First-principles data

compound & space group & case & functional & remark & result \\
\hline
isolated slab with 6 metal-atom layers built from bulk ferroelectric Pca21 HfO$_2$ in the (001) orientation & - & polar axis c, 1×2 cell, with 2 × (OH⁻ added on the positive face and H⁺ added on the negative face), doped with 1 Y for Hf and 1 interstitial H per 52 Å² cell, dopants in the middle layers & r2SCAN+rVV10 & not checked against measurements & average effective coordination number of Y 5.7; shortest yttrium–hydrogen distance 3.78 Å \\
Au (gold) & Fm-3m & one nitrogen atom captured by a single vacancy, N in 3-fold Au coordination & r2SCAN & rough, from a coarse k-mesh & relaxation volume -1.1 Å3 \\